Calculated properties

crystal & space group & system & functional & result & measured \\
\hline
Cr$_{5}$Si$_{3}$B & P6$_{3}$/mcm & non-spin-polarized & GGA-PBE & theoretical density 5.93 g/cm^3; cohesive energy per atom 4.83 eV per atom; density of states at the Fermi level 1.22 per eV per atom & - \\
SrCaPb & Pnma & - & GGA-PBE & theoretical density 5.09 g/cm^3; signed distance to the hull of all other phases (positive above) -38 meV/atom; cohesive energy per atom 2.75 eV per atom & - \\
tolovkite (IrSbS) & P2$_{1}$3 & - & GGA-PBE & theoretical density 10.12 g/cm^3; signed distance to the hull of all other phases (positive above) -86 meV/atom; cohesive energy per atom 4.83 eV per atom & density 10.45 g/cm³ (pyrite type, 298 K, ordered, X-ray density) \\
LaFeO$_{4}$ & Cmc2$_{1}$ & - & GGA-PBE & theoretical density 5.93 g/cm^3; signed distance to the hull of all other phases (positive above) 42 meV/atom; cohesive energy per atom 5.69 eV per atom & - \\
triclinic BaLuFe4O7 & P1, no. 1 & - & r2SCAN+U & theoretical density 6.07 g/cm^3; signed distance to the hull of all other phases (positive above) 27 meV/atom & - \\
YCF & C2/m & - & r2SCAN+rVV10 & theoretical density 4.59 g/cm^3; signed distance to the hull of all other phases (positive above) 131 meV/atom; cohesive energy per atom 6.48 eV per atom; density of states at the Fermi level 0.27 per eV per atom & - \\
Pt$_{2}$HfAl & P6$_{3}$/mmc & - & r²SCAN & theoretical density 14.61 g/cm^3; signed distance to the hull of all other phases (positive above) -67 meV/atom; cohesive energy per atom 6.56 eV per atom; density of states at the Fermi level 0.42 per eV per atom & - \\
ordered K$_{0.5}$Li$_{1.5}$ZrBr$_{6}$ & C2 & - & r²SCAN & theoretical density 3.50 g/cm^3; signed distance to the hull of all other phases (positive above) 31 meV/atom; cohesive energy per atom 3.52 eV per atom & - \\
bismuth chromite & R$\bar{3}$ & - & r2SCAN+U & theoretical density 6.67 g/cm^3; signed distance to the hull of all other phases (positive above) 38 meV/atom & BiCrO3 (perovskite, C2/c): density 8.715 g/cm³ (from unit-cell volume) \\
Th$_{5}$Si$_{2}$C & C2/c & - & r²SCAN & theoretical density 10.02 g/cm^3; cohesive energy per atom 6.28 eV per atom; density of states at the Fermi level 0.857 per eV per atom & - \\
Ga$_{2}$Cr$_{3}$O$_{8}$ & P$\bar{1}$ & - & r2SCAN+U & theoretical density 5.56 g/cm^3; signed distance to the hull of all other phases (positive above) 56 meV/atom & - \\
MnAuSn & F-43m & - & r²SCAN & theoretical density 9.64 g/cm^3; signed distance to the hull of all other phases (positive above) -28 meV/atom; cohesive energy per atom 3.56 eV per atom; density of states at the Fermi level 0.28 per eV per atom & - \\
RbCu$_{2}$Br$_{3}$ & Cmcm & - & r2SCAN+rVV10 & theoretical density 4.62 g/cm^3; signed distance to the hull of all other phases (positive above) 5 meV/atom; cohesive energy per atom 3.15 eV per atom & - \\
EuGaAlS$_{4}$ & Ama2 & - & r²SCAN & theoretical density 3.86 g/cm^3; signed distance to the hull of all other phases (positive above) 2 meV/atom; cohesive energy per atom 4.41 eV per atom & - \\
CaFeO$_{2}$ & P4/mmm & - & r²SCAN & theoretical density 4.33 g/cm^3; signed distance to the hull of all other phases (positive above) 79 meV/atom; cohesive energy per atom 5.38 eV per atom & - \\
silver antimony disulfide & Cc & - & r²SCAN & theoretical density 5.28 g/cm^3; signed distance to the hull of all other phases (positive above) 51 meV/atom; cohesive energy per atom 3.04 eV per atom & density 5.25 g/cm³ (miargyrite, directly measured) \\
cubic strontium nickelate & - & - & r²SCAN & theoretical density 5.89 g/cm^3; cohesive energy per atom 4.74 eV per atom; density of states at the Fermi level 0.84 per eV per atom & - \\
potassium hexachlorohafnate(IV) & P321 & - & r²SCAN & theoretical density 2.57 g/cm^3; signed distance to the hull of all other phases (positive above) 29 meV/atom; cohesive energy per atom 4.00 eV per atom & - \\
YRe$_{4}$Al$_{8}$ & I4/mmm & - & r²SCAN & theoretical density 8.30 g/cm^3; signed distance to the hull of all other phases (positive above) 2 meV/atom; cohesive energy per atom 5.26 eV per atom; density of states at the Fermi level 0.32 per eV per atom & - \\
BaPd2As2 & I4/mmm & - & r²SCAN & theoretical density 7.82 g/cm^3; signed distance to the hull of all other phases (positive above) -15 meV/atom; cohesive energy per atom 4.05 eV per atom; density of states at the Fermi level 0.39 per eV per atom & - \\
sodium manganese(III) oxide & I$\bar{4}$2d & - & r2SCAN+U & theoretical density 3.79 g/cm^3; signed distance to the hull of all other phases (positive above) 212 meV/atom & NaMnO2 (β, Pmmn): density 4.2 g/cm³ \\
LaGdAl$_{4}$ & F$\bar{4}$3m & - & r²SCAN & theoretical density 5.21 g/cm^3; signed distance to the hull of all other phases (positive above) 21 meV/atom; cohesive energy per atom 4.25 eV per atom; density of states at the Fermi level 0.44 per eV per atom & - \\
LiVTc2O6 & P1 & - & r2SCAN+U & theoretical density 5.67 g/cm^3; signed distance to the hull of all other phases (positive above) 37 meV/atom & - \\
La2RhI2 & R-3m & - & GGA-PBE & theoretical density 5.54 g/cm^3; signed distance to the hull of all other phases (positive above) 0 meV/atom; cohesive energy per atom 4.52 eV per atom; density of states at the Fermi level 0.65 per eV per atom & - \\
orthorhombic LiNO3·3H2O & Cmcm & - & r2SCAN+D4 & theoretical density 1.66 g/cm^3; signed distance to the hull of all other phases (positive above) -1 meV/atom & density 1550 kg/m³ \\
trigonal Ba2CrRuO6 & P-3m1, no. 164 & - & r²SCAN & theoretical density 6.69 g/cm^3; signed distance to the hull of all other phases (positive above) -24 meV/atom; cohesive energy per atom 5.50 eV per atom & - \\
silicon(IV) oxide & Cmc2$_{1}$ & - & r²SCAN & theoretical density 1.95 g/cm^3; signed distance to the hull of all other phases (positive above) 13 meV/atom; cohesive energy per atom 6.46 eV per atom & SiO2 (α): density 2.6 g/cm³; SiO2 (α-tridymite): cohesive energy 6.3675 eV per atom (0 K) \\
CaCuN & P4/mmm & - & r²SCAN & theoretical density 4.26 g/cm^3; signed distance to the hull of all other phases (positive above) 90 meV/atom; density of states at the Fermi level 0.149 per eV per atom & - \\
NaAlSi2N4 & Pc & - & r²SCAN & theoretical density 3.22 g/cm^3; signed distance to the hull of all other phases (positive above) 103 meV/atom; cohesive energy per atom 5.36 eV per atom & - \\
Ta$_{5}$C$_{4}$ & P$\bar{3}$m1 & - & GGA-PBE & theoretical density 14.48 g/cm^3; signed distance to the hull of all other phases (positive above) 29 meV/atom; cohesive energy per atom 8.62 eV per atom; density of states at the Fermi level 0.47 per eV per atom & - \\
TlCuF$_{6}$ & P$\bar{1}$ & - & r²SCAN & theoretical density 6.24 g/cm^3; cohesive energy per atom 3.12 eV per atom & - \\
CaMn$_{2}$Ge$_{2}$ & I4/mmm & - & r²SCAN & theoretical density 5.19 g/cm^3; signed distance to the hull of all other phases (positive above) -75 meV/atom; cohesive energy per atom 3.78 eV per atom; density of states at the Fermi level 0.25 per eV per atom & - \\